DFT results

crystal; symmetry; case; functional; E_vac − EF [eV]
PdRh2Sc4(01-12) surface; R-3m, no. 166; Pd termination above 2 Sc; r²SCAN; 3.47
Zr3Al; Pm-3m; (100) surface, ending in ZrAl over 2 Zr; r²SCAN; 3.42
Magnéli phase V7O13(001) surface; -; a half layer of O termination above O and V2O; r²SCAN; 5.44
Co6Zr2B(111) surface; Fm-3m, no. 225; ZrCo3 termination above B; r²SCAN; 4.56
Ni7Ge4; Imm2; (103) surface, ending in Ni7Ge3 over Ge; r²SCAN; 4.90
GaNi2Sc(110) surface; Fm-3m, no. 225; GaNi2Sc termination above GaNi2Sc; r²SCAN; 3.91
Pt3Zr5(10-11) surface; P6_3/mcm, no. 193; a half layer of ZrPt termination above Zr; r²SCAN; 3.66
InMgLa14(100) surface; P4/mmm, no. 123; La3Mg termination above 4 La; r²SCAN; 2.83
PbSr(110) surface; Cmcm, no. 63; Sr termination above Pb; r²SCAN; 2.05
Sc5Ge3S(0001) surface; P6_3/mcm, no. 193; Sc2S termination above Sc3Ge3; r²SCAN; 2.63
Zr5Te8(001) surface; C2/m, no. 12; 2 Te termination above Zr; r2SCAN+rVV10; 4.32
tetragonal Ni2BaAs2(101) surface; I4/mmm, no. 139; As termination above Ni; r²SCAN; 4.13
Bi2La4O(101) surface; I4/mmm, no. 139; LaO termination above La; r2SCAN+rVV10; 2.36
AgNi4Zr(111) surface; F-43m, no. 216; Ag termination above Ni; r²SCAN; 4.81
HfZr2Si2; P4/mbm; (100) surface, ending in Si over Zr; r²SCAN; 3.97
Cu3AsSe2S2(101) surface; C2, no. 5; Cu3AsSe2S2 termination above Cu3AsSe2S2; r²SCAN; 5.43